PBEsol predicts that Co segregated at the Σ5 (210)[001] symmetric tilt grain boundary in fcc Rh (1 solute atom per 0.81 nm²) (remark: only its sign in r2SCAN was checked against measurements) has a Rice-Wang change in the work of separation per solute atom (negative if embrittling) (solute at its most stable site on either fracture surface) of 0.05 eV. RPBE predicts that O at the Σ5 (310)[001] symmetric tilt grain boundary in fcc Al (one solute atom per 1.01 nm²) (remark: only its sign in r2SCAN was checked against measurements) has a Rice-Wang change in the work of separation per solute atom (negative if embrittling) (solute left where the cleavage finds it) of -0.21 eV. PBEsol gives interstitial F segregated to the B20 CoSi(001)/TiN(111) interface with Ti termination of the TiN (areal solute density 1/1.15 nm⁻², commensurate 6:15 surface cells, θ = 0°, ε(TiN) = 1.5%, -2.4%) (remark: the same calculation in r2SCAN missed its lab check; an idealized interface, with no sites tried inside the TiN; the interface was relaxed in a higher electronic state; the conductor would break within itself first) a Rice-Wang change in the work of separation per solute atom (negative if embrittling) (solute on the TiN fracture surface) of -3.20 eV. PBEsol gives interstitial B at the coincidence interface of tetragonal MoSi2(110) with N-terminated TiN(111) (one solute atom per 0.71 nm², matched at 4:9 surface cells, rotated by 0.1°, TiN strained by 0.9% and 0.6%) (remark: the same calculation in r2SCAN missed its lab check; an idealized interface, with no sites tried inside the TiN; the fracture surfaces are metastable) a Rice-Wang change in the work of separation per solute atom (negative if embrittling) (solute on the MoSi2 fracture surface) of 0.62 eV. r²SCAN gives P at the Ru(0001)/O-terminated α-quartz SiO₂(0001) coincidence interface (areal solute density 1/0.82 nm⁻², commensurate 13:4 surface cells, θ = 13.9°, ε(SiO₂) = -0.9%, -0.9%) (remark: this method missed its lab check; an idealized interface, with no sites tried inside the SiO2; the fracture surfaces are metastable; the bare oxygen-rich face may have a lower form) a Rice-Wang change in the work of separation per solute atom (negative if embrittling) (solute on the Ru fracture surface) of -0.40 eV and a change in the work of separation per area (solute on the Ru fracture surface) of -0.08 J/m². PBEsol predicts that Co segregant at the N-terminated Cu(111)/TiN(111) coincidence interface (areal solute density 1/0.66 nm⁻², commensurate 4:3 surface cells, θ = 30°, ε(TiN) = -2.4%, -2.4%) (remark: the same calculation in r2SCAN missed its lab check; an idealized interface, with no sites tried inside the TiN) has a Rice-Wang change in the work of separation per solute atom (negative if embrittling) (solute on the TiN fracture surface) of -0.93 eV. r²SCAN predicts that interstitial O at the Σ5 (310)[001] symmetric tilt grain boundary in NiAl with the CsCl structure (1 solute atom per 0.78 nm²) (remark: not checked against measurements; the host has moments that may be an artifact) has a Rice-Wang change in the work of separation per solute atom (negative if embrittling) (solute at its most stable site on either fracture surface) of -1.34 eV, a change in the work of separation per area (solute at its most stable site on either fracture surface) of -0.28 J/m² and a free-surface segregation energy from an interstitial site in bulk NiAl (negative if bound) (solute at its most stable site on either fracture surface) of -3.44 eV. PBEsol predicts that Zn substituting for Al at the (112)[1-10] symmetric tilt grain boundary in θ-CuAl2 (one solute atom per 0.83 nm²) (remark: not checked against measurements; the fracture surfaces are metastable) has a Rice-Wang change in the work of separation per solute atom (negative if embrittling) (solute at its most stable site on either fracture surface) of -0.13 eV.